Task: estimate the MACE-MPA-0+D3(BJ) (machine-learned potential) result for Bi4InSbTe9 [Cm, monoclinic] (remark: without LO-TO splitting).
Answer: highest zone-center phonon frequency 159 cm-1

Task: estimate the GGA-PBEsol result for LuHf2Zr [P-6m2, hexagonal] (remark: without LO-TO splitting).
Answer: highest zone-center phonon frequency 150 cm-1

Task: estimate the SevenNet-l3i5 (machine-learned potential) result for CaFe2PAs [I4mm, tetragonal] (remark: without LO-TO splitting).
Answer: highest zone-center phonon frequency 410 cm-1

Q: What does GGA-PBE give for Mn2ZnAl [P4/mmm] (remark: without LO-TO splitting)?
A: The highest zone-center phonon frequency is 308 cm-1.

Q: What does GGA-PBE give for Y2Sc2InN5 [C2/m] (remark: without LO-TO splitting)?
A: The highest zone-center phonon frequency is 578 cm-1.

Q: What does PET-OMat-S (machine-learned potential) give for ordered W0.5Mo0.5Si2 [C2/m, monoclinic] (remark: without LO-TO splitting)?
A: The highest zone-center phonon frequency is 428 cm-1.

Q: What does GGA-PBEsol give for PdNiSi2 [Pmn21] (remark: without LO-TO splitting)?
A: The highest zone-center phonon frequency is 435 cm-1.

Q: What does MACE-MPA-0 (machine-learned potential) give for InScZnO4 [R3m] (remark: without LO-TO splitting)?
A: The highest zone-center phonon frequency is 561 cm-1.

Task: estimate the r²SCAN+rVV10 result for a 2D slab of graphite (carbon) [P6_3/mmc, hexagonal] (3 monolayers) (remark: without LO-TO splitting).
Answer: highest zone-center phonon frequency 1601 cm-1

Q: What does PET-OMat-S (machine-learned potential) give for ordered Hf0.5Ti0.5Si2 [P2/c, monoclinic] (remark: without LO-TO splitting)?
A: The highest zone-center phonon frequency is 388 cm-1.

Task: estimate the PET-OMat-S (machine-learned potential) result for TaNbC2 [C2/m] (remark: without LO-TO splitting).
Answer: highest zone-center phonon frequency 648 cm-1

Task: estimate the PBE+D3(BJ) result for CeOS [P3m1, trigonal] (remark: without LO-TO splitting).
Answer: highest zone-center phonon frequency 444 cm-1

Q: What does GGA-PBE give for Cd2Zn3Se4Te [Imm2, orthorhombic] (remark: without LO-TO splitting)?
A: The highest zone-center phonon frequency is 209 cm-1.

Q: What does PET-OMat-S (machine-learned potential) give for Ti3Ta2NbC6 [C2/m, monoclinic] (remark: without LO-TO splitting)?
A: The highest zone-center phonon frequency is 698 cm-1.

Q: What does GGA-PBE give for BeGeAs2 [R3m, rhombohedral] (remark: without LO-TO splitting)?
A: The highest zone-center phonon frequency is 508 cm-1.

Q: What does PBE+D3(BJ) give for ZrPI [P3m1, trigonal] (remark: without LO-TO splitting)?
A: The highest zone-center phonon frequency is 320 cm-1.